Simulation summary

Task: estimate the r²SCAN result for TiMoN2 [P-6] (+1.6% biaxial strain in the (0001) plane, other dimensions held).
Answer: mean NN distance 2.030 Å, smallest first-neighbour distance of titanium 1.974 Å and longest center-to-vertex distance in the Ti coordination polyhedron 2.150 Å